Computed values

compound  symmetry  case  functional  remark  calculated band gap [eV]
ZnHgV$_{2}$O$_{7}$  C2, monoclinic  C2 order with 33% unlike pairs  r2SCAN  -  2.28
Na2Li2RhO4  C2/m  -  HSE06  doubtful  1.41
CsNa$_{2}$TaSe$_{3}$O  Cm, monoclinic  at 1 GPa  GW (G₀W₀@HSE06)  -  4.69
HgReF$_{6}$  R$\bar{3}$, rhombohedral  -  r2SCAN  -  0.00